Calculated properties

r2SCAN+rVV10 predicts that CsIn2ZrCl8 (space group P-1) has an indium 5s density of states at the Fermi energy per eV per indium atom of 0.91, an indium 5p density of states at the Fermi energy per eV per indium atom of 0.021, a zirconium 4d density of states at the Fermi energy per eV per zirconium atom of 0.21 and a chlorine 3p density of states at the Fermi energy per eV per chlorine atom of 0.10.